Σ3(111) grain boundary of iridium with solute P in interstice 1 / LDA (SIESTA, on a learned potential's structure, single-ζ) / specific resistance: 1.237 fΩ m²
Pb hopping along Si¹⁺-Si¹⁺-O at a Si(110)/SiO2 interface, model D (entry 51: Si-Si 2.46 Å, Si-O-Si 149°) at +3.0% strain / PET-MAD (a learned potential) / energy change in the hop: -0.418 eV / migration barrier: 0.321 eV
Σ3(111) grain boundary of copper with solute C in interstice 1 / PET-MAD (a learned potential) / segregation energy per defect: 0.878 eV / boundary energy: 2.57 J/m² / excess volume: 0.975 Å
C hopping along Si¹⁺-O-Si³⁺ at a Si(110)/SiO2 interface, model A (across 26: Si-O-Si 148°) at -7.0% strain / PET-MAD (a learned potential) / formation energy relative to the atom in crystalline Si: 3.27 eV / migration barrier: 0.754 eV